Computed values

| compound | case | method | remark | sum of the net Bader charges of the molecule's atoms [e] | longest intramolecular bond length [Å] | maximum host-atom displacement [Å] | E_strain (glass) [eV] |
|---|---|---|---|---|---|---|---|
| glassy Al2SiO5 | one H2O molecule, at one cell's lowest site, centred 2.22 Å from the nearest atom of the undisturbed glass, closest contact H to O 1.71 Å, at rest | r2SCAN+rVV10 | a learned potential made the glass; for the intact gas, which may also react with the glass | -0.05 | 1.003 | 0.25 | 0.87 |